Crystal & Symmetry & Theory & Result \\
\hline
Ge7 In1 Ti4 & I$\bar{4}$m2 & r2SCAN & interband ε2 (3 eV) 22; interband ε2 (5 eV) 14 \\
Pd2 Pt1 Ti2 & Cmcm & r2SCAN & interband ε2 (0.5 eV) 73; interband ε2 (0.75 eV) 36; interband ε2 (1 eV) 26; interband ε2 (1.25 eV) 20; interband ε2 (1.5 eV) 17; interband ε2 (2 eV) 20 \\
Ge2 Sr1 Y2 & P4/mbm & r2SCAN & interband ε2 (0.5 eV) 18; interband ε2 (0.75 eV) 15; interband ε2 (1 eV) 19; interband ε2 (1.25 eV) 19; interband ε2 (1.5 eV) 16; interband ε2 (2 eV) 16 \\
La2BC2 & I4/mmm & r2SCAN & interband ε2 (0.5 eV) 9.4; interband ε2 (0.75 eV) 12; interband ε2 (1 eV) 5.9; interband ε2 (1.25 eV) 5.3; interband ε2 (1.5 eV) 4.6; interband ε2 (2 eV) 3.5 \\
Rh4 Sn3 Sr2 Y1 & P$\bar{4}$m2 & r2SCAN & interband ε2 (3 eV) 11; interband ε2 (5 eV) 4.7 \\
Mg3 Pd2 Sc1 & Fd$\bar{3}$m & r2SCAN & interband ε2 (3 eV) 11; interband ε2 (5 eV) 5.5 \\
As1 Nb3 Te3 & P6$_{3}$/m & r2SCAN & interband ε2 (0.5 eV) 32; interband ε2 (0.75 eV) 24; interband ε2 (1 eV) 19; interband ε2 (1.25 eV) 21; interband ε2 (1.5 eV) 21; interband ε2 (2 eV) 11 \\
La2PdPt3Sb4 & P-4m2 & r2SCAN & interband ε2 (0.5 eV) 60; interband ε2 (0.75 eV) 47; interband ε2 (1 eV) 26; interband ε2 (1.25 eV) 17; interband ε2 (1.5 eV) 15; interband ε2 (2 eV) 18 \\